DFT results

Calculations on Fe_2/ML-WSe₂ (ML = monolayer) (most stable 3D or vertical isomer) with r2SCAN+rVV10 yield a minimum intra-cluster Fe-Fe bond length of 2.17 Å, a closest contact with a surface Se atom of 2.34 Å, a total Bader charge of the cluster of 0.40 e, a sum of the Hirshfeld spin moments of the cluster atoms of 6.1 μB and a cluster–substrate binding energy excluding the relaxation of the detached cluster (positive = bound) of 1.57 eV.